We ran B2GP-PLYP-D3(BJ)//ωB97X-D3(BJ) on the electron-attachment-induced cleavage of vapor-phase GeH₃Br into neutral GeH₂Br and the atomic hydrogen anion (remark: not checked against measurements) and found that its thermochemical threshold energy at 0 K is 2.91 eV.